| compound | space group | case | theory | remark | result |
|---|---|---|---|---|---|
| gas-phase dissociative ionization e⁻ + MoMe(CO)2 → MoMe(CO) + CO⁺ + 2 e⁻ | - | - | B2GP-PLYP-D3(BJ)//ωB97X-D3(BJ) | not checked against measurements | thermochemical reaction threshold ΔE(0 K) 16.10 eV |
| aqueous acid attack by H3O⁺ on cluster-modeled GaN (Ga(OH)2(H2O)-NHGa(OH)2(H2O)) with hydrolytic Ga-N bond rupture | - | hydrolysis reaction, 3 additional explicit waters, etchant concentration 1 mol/L | r²SCAN-D4/SMD//B3LYP-D4 | this method missed its lab check; the change with temperature is unreliable; the metal has fewer neighbors than in many solids, so may react far more easily than its film; the metal may hold too few waters; ωB97M-V's barriers on metals are below measured ones; forms with a further bridge, which can be much lower, were left out | log10(k_Eyring/s⁻¹) per bond at 80 °C with 1 mol/L etchant 3.3; log10(k_Eyring/s⁻¹) per bond at 160 °C with 1 mol/L etchant 5.1 |
| AlF2 adsorbed on Mo(110) | - | - | rev-vdW-DF2 | this method missed its lab check | formation energy relative to Al(s), HF(g) and H2(g) -3.94 eV |
| initially clean Si(100)-p(2×2) with buckled dimers after adsorption of 1.7 HF molecules per nm² | - | removal of one surface atom as SiF2(g), 1.18 nm² surface cell | r²SCAN+rVV10 | not checked against measurements; an upper bound | removal energy at the easiest site found, with any ligands taken from the surface 5.36 eV |
| W (110), bare | - | reaction [C4H10O3P]H* + Hf(NMe2)4 → [C4H10O3P]Hf(NMe2)3* + HNMe2 (Hf(NMe2)4 = tetrakis(dimethylamido)hafnium) at a full inhibitor layer of butylphosphonic acid (bound by BuPO3H2 → PC4H10O3* + ½ H2; 5.4 per nm²), 1.48 nm² slab cell, gas phase at 10 Pa | transition-state theory on rev-vdW-DF2//r²SCAN+rVV10 | not checked against measurements; from a constrained structure, not a true saddle; with estimated vibrations | Arrhenius activation energy for reaction from the adsorbed state (250 °C) 5.16 eV; common logarithm of the forward reaction rate coefficient (per second, from the adsorbed state) at 250 °C -41.2; log10 of the reactive sticking probability at 250 °C -55.3 |
| amorphous InGaZnO4 (cooled at 3 K/ps) | - | O atom (bonded to 3 Ga; 2.21 Å from the defect) at an O vacancy holding one H (charge -1; as H on metal; the missing O was bonded to 1 In, 1 Ga and 2 Zn; nearest metals Ga at 1.2 Å, Ga at 1.7 Å, Ga at 2.8 Å, Zn at 3.0 Å and In at 3.3 Å) | HSE06 on r²SCAN geometries | such values missed their lab check; a learned potential made the glass; it may ionize in a larger cell; metals trap two of the electrons, and in HSE06 such forms are almost never as stable as charge +1 | C_Q(¹⁷O) 6.02 MHz |
| bare C54-TiSi2(001) | - | reaction [C2H3O2]* + Ru(tmm)(CO)3 → [C2H3O2]Ru(tmm)(CO)2* + CO (Ru(tmm)(CO)3 = tricarbonyl(trimethylenemethane)ruthenium) at a full inhibitor layer of acetic acid (bound by AcOH → C2H3O2* + H*; 3.2 per nm²), less one molecule per cell,, 1.57 nm² cell, gas at 10 Pa | transition-state theory on rev-vdW-DF2//r²SCAN+rVV10 | not checked against measurements; an unconfirmed saddle; its electronic state is in doubt; the slab has a lower form; with estimated vibrations | Arrhenius activation energy for reaction from the adsorbed state (250 °C) 1.17 eV; common logarithm of the forward reaction rate coefficient (per second, from the adsorbed state) at 250 °C 1.8 |
| ligand redistribution In(CH3)3(g) + SiH(CH3)3(g) → InH(CH3)2(g) + Si(CH3)4(g) | - | - | transition-state theory with Eckart tunneling on ωB97M-V//ωB97X-D3(BJ) | not checked against measurements | log10(k_∞/k_coll) at 100 °C -25.1; log10(k_∞/k_coll) at 200 °C -21.1; log10(k_∞/k_coll) at 300 °C -18.5; log10(k_∞/k_coll) at 400 °C -16.7 |
| the second transition state in the aqueous cleavage of the Si-N bond of SiF3-NHSiH3 (a cluster model of silicon nitride) by H3PO4 with H3O⁺ | - | 3 further explicit waters, etchant at 1 mol/L, its parts already together, associative path; at this point: H transfer | ωB97M-V/SMD//B3LYP-D4 | - | Wiberg bond index of the Si–N bond to the leaving group 0.65; IAO-derived charge of the silicon center 1.99 e; IAO partial charge of the leaving nitrogen atom -1.10 e |
| diamond-cubic Ge | Fd-3m | interstitial Cu, in its lowest form at each charge | HSE06 | - | Ω_rel for q = +1 with E_F at the valence-band maximum 9.4 Å3; defect relaxation volume in charge state +1 at E_F = E_CBM 17.5 Å3; linear strain dependence of the formation energy under in-plane biaxial tension on (001), defect charge +1, Fermi level pinned at the valence band edge -55 meV/%; formation energy strain slope, uniaxial tension ∥ [110], q = +1, E_F − E_VBM = 0 -27 meV/% |
| the reaction Mo(NH)(OH)Cl* → Mo(NH)Cl* + OH* on Mo/N-terminated β-Mo2N(001) | - | - | optB88-vdW//rev-vdW-DF2 | this method puts whole depositions too far uphill | surface reaction energy ΔE, each adsorbate in its own cell 0.21 eV |
| fourth intermediate in the aqueous cleavage of the Si-N bond of Si(OSiH3)(NH2)2-NHSiH3 (a cluster model of silicon oxynitride) by HF | - | 3 further explicit waters, etchant at 1 mol/L, associative path; at this point: adduct | ωB97M-V/SMD//B3LYP-D4 | - | Wiberg bond index of the Si–N bond to the leaving group 0.41; IAO-derived charge of the silicon center 1.78 e; IAO partial charge of the leaving nitrogen atom -0.91 e; Wiberg bond index (WBI) for the new Si-F bond 0.47 |
| a-InGaZnO (In:Ga:Zn = 1:3:6) | - | Zn atom (with a share of the trapped electrons; neighbours O at 1.92, 2.17 and 2.19 Å; nearest metal Ga at 2.45 Å; 1.56 Å from the defect) at an O vacancy (charge 0; the missing O was bonded to 1 Ga and 2 Zn; nearest metals Zn at 1.6 Å, Ga at 1.6 Å, Zn at 2.2 Å, Zn at 2.6 Å and Ga at 3.3 Å) | HSE06 ΔSCF on r²SCAN geometries | not checked against measurements; a learned potential made the glass | E_B(Zn 2p) − ⟨E_B(Zn 2p, defect-free film)⟩ 0.27 eV |
| gas-phase dissociation AlMe2(NHtBu) → AlMe2 + NHtBu | - | - | B2GP-PLYP-D3(BJ)//ωB97X-D3(BJ) | not checked against measurements | bond strength (BDE, 0 K) 4.37 eV |
| amorphous In-Zn oxide (In:Zn = 1:3) | - | O atom (bonded to 1 In and 3 Zn; 2.70 Å from the defect) at interstitial H (charge -1; as a hydroxyl; nearest metals Zn at 2.4 Å, Zn at 2.5 Å, Zn at 2.6 Å, Zn at 2.6 Å and Zn at 2.7 Å) | r²SCAN | not checked against measurements; a learned potential made the glass; it may ionize in a larger cell; metals trap two of the electrons, and in HSE06 such forms are almost never as stable as charge +1; without the cell's charged background, about 0.2 eV higher per unit of positive charge; with the core hole its sign may differ | ΔE_B(O 1s, initial state) with respect to the pristine-film O average 0.23 eV; O 1s BE shift (initial state only, same atom, defective minus pristine) -0.35 eV |
| gaseous TeOCl | - | name: chlorooxotellurium | ωB97M-V//ωB97X-D3(BJ) | not checked against measurements | first vertical ionization energy 9.30 eV; adiabatic ionisation energy 9.21 eV; electron affinity at the fixed neutral geometry 2.00 eV |
| cyclo[C(CHC)CCCHCHCH](ads) → CCHCHCHC(C)CHC(ads) on Ru(0001) | - | - | RPBE//rev-vdW-DF2 | not checked against measurements | surface reaction energy ΔE, each adsorbate in its own cell -0.10 eV |
| gas-phase dissociative electron attachment e⁻ + CH2OMe → OCH3 + CH2⁻ | - | parent molecule: methoxymethyl radical | r²SCAN-D4//ωB97X-D3(BJ) | not checked against measurements | thermochemical reaction threshold ΔE(0 K) 3.37 eV |
| C2H6 adsorbed on Al-terminated θ-CuAl2(001) | - | - | detailed balance with unit sticking on rev-vdW-DF2 | this method missed its lab check on binding energies | log10 of the desorption rate constant in s⁻¹ at 200 °C 11.8; log10 of the desorption rate constant in s⁻¹ at 300 °C 12.0; log10 of the desorption rate constant in s⁻¹ at 400 °C 12.1 |
| adlayer of CoCp on Co/Si-terminated CoSi2(110) | - | surface cell area 1.21 nm² | rev-vdW-DF2 | - | work function at an adsorbate density of 0.8 nm⁻² 4.39 eV; Bader net charge per adsorbed species (mean) at 0.8/nm² -0.74 e; work function at an adsorbate density of 1.6 nm⁻² 4.24 eV; Bader net charge per adsorbed species (mean) at 1.6/nm² -0.17 e; work function at an adsorbate density of 2.5 nm⁻² 3.89 eV; Bader net charge per adsorbed species (mean) at 2.5/nm² -0.36 e |
| the gas-phase dissociative ionization e⁻ + IrBr(CO)2 → IrBr(CO) + CO⁺ + 2 e⁻ | - | - | B2GP-PLYP-D3(BJ)//ωB97X-D3(BJ) | not checked against measurements; includes a large, rough spin-orbit shift | thermochemical reaction threshold ΔE(0 K) 16.86 eV |
| a-InGaZnO (In:Ga:Zn = 5:1:6) | - | In atom (bonded to 6 O; 2.56 Å from the defect) at interstitial H (charge -1; as a hydroxyl; nearest metals In at 2.5 Å, In at 2.6 Å, Zn at 2.6 Å, Zn at 2.7 Å and In at 2.9 Å) | LAK on r²SCAN geometries | such values missed their lab check, which had only other elements; a learned potential made the glass; it may ionize in a larger cell; metals trap two of the electrons, and in HSE06 such forms are almost never as stable as charge +1; includes a lasting rearrangement of the glass | quadrupole coupling constant C_Q of ¹¹⁵In 271 MHz |
| amorphous HfO2 with 6.7 OH per nm² | - | reaction [I]* + HfCp(NMe2)3 → NMe2* + [I]Hf(C5H5)(NMe2)2 (HfCp(NMe2)3 = (cyclopentadienyl)tris(dimethylamido)hafnium) at a full inhibitor layer of iodoethane (bound by EtI → C2H5* + I*; 1.7 per nm²), less one molecule per cell,, 1.19 nm² cell | r²SCAN+rVV10 | not checked against measurements; in the adsorbed product the ligand only bridges to the surface; one patch of a glass that a learned potential made | reaction energy from the separated reactants to the adsorbed products -0.26 eV |
| SiH2Cl2 adsorption complex on clean Cu(100) | - | coverage 0.99 per nm², reacted: split into SiH2Cl (on Cu) and Cl (on Cu), 1 Si-Cl bond opened | vdW-DF2 | the same calculation in r2SCAN+rVV10 missed its lab check; other products may be lower | energy change on reactive adsorption of the gas-phase molecule (negative if exothermic) -0.47 eV |
| tetragonal MoNTa | P4/nmm | geometry optimized at the r²SCAN level | PBEsol | the lattice has imaginary phonons at 295 K in one or more functionals | Fermi velocity averaged over the Fermi surface 8.03 ×10⁵ m/s |
| isolated Cr⁰–Cr⁰ atom pair | - | CM-frame energies, classical scattering off the repulsive wall of the lowest electronic state found | scalar-relativistic PBE0 | not checked against measurements | σ_m at 100 eV 2.73 Å²; σ_m at 300 eV 1.74 Å²; σ_m at 1000 eV 0.985 Å²; σ_m at 3000 eV 0.499 Å² |
| α-cristobalite SiO2(101) with 4.9 F per nm² | - | reaction Si* + F* + Ga(NMe2)3(g) → Si(NMe2)* + GaF(NMe2)2(g) at a top Si atom (originally bonded to 3 O and 1 F), 1.63 nm² cell | r²SCAN+rVV10 | not checked against measurements | reaction energy of the ligand uptake step -0.04 eV |
| H2PO4⁻-assisted reaction SiF3-OSiH3 + H2O (aq, Si-O cleavage, SiO2 cluster model) | - | 3 added explicit waters, c(etchant) = 1 mol/L, associative path instead of the lowest path located | LC-ωPBE-D3(BJ)/SMD//B3LYP-D4 | this method missed its lab check | effective activation Gibbs energy at 25 °C (maximum rise above the lowest preceding minimum, reactants included) 59.8 kJ/mol |
| a-InGaZnO (In:Ga:Zn = 5:1:3) | - | O atom (neighbours Zn at 1.89 Å (which has 4 O), In at 2.05 Å (5 O), In at 2.13 Å (5 O); 2.7 Å from the defect) at an O vacancy (charge +1; the missing O was bonded to 3 In and 1 Zn; nearest metals Zn at 1.8 Å, In at 2.2 Å, In at 2.3 Å, In at 2.5 Å and In at 3.6 Å) | r²SCAN | not checked against measurements; a learned potential made the glass; it may ionize in a larger cell; this form is never the stable one in HSE06 | contact hyperfine parameter for O-17 -33.7 MHz; principal ¹⁷O HFCC (smallest in magnitude) -28.5 MHz; intermediate-magnitude principal component of the oxygen-17 hyperfine interaction -28.8 MHz; largest-magnitude principal value of the ¹⁷O hyperfine tensor -43.7 MHz |
| a-InGaZnO (In:Ga:Zn = 1:3:2) | - | O atom (bonded to 2 Ga and 1 Zn at 1.85 to 2.00 Å), undefected host, quenched structure no. 7 | LAK on r²SCAN geometries | such values missed their lab check; a learned potential made the glass | C_Q(¹⁷O) 5.71 MHz |
| surface reaction SiF* + H* → HF* + Si* on the Rh(111) surface | - | - | optB88-vdW//rev-vdW-DF2 | not checked against measurements | surface reaction energy ΔE, each adsorbate in its own cell 1.96 eV |
| H/h-BN (one atom on a pristine free-standing monolayer) | - | at the top of the permeation barrier | r²SCAN+rVV10 | bonds of the sheet break open | distance d from the membrane midplane 0.15 Å; Bader net charge Q_H 0.25 e; magnetic moment in the PAW sphere of H 0.02 μB; shortest distance between the guest H and the N atoms of the sheet 1.03 Å; shortest distance between the guest H and the B atoms of the sheet 1.41 Å; greatest distance by which a membrane atom is displaced 1.04 Å |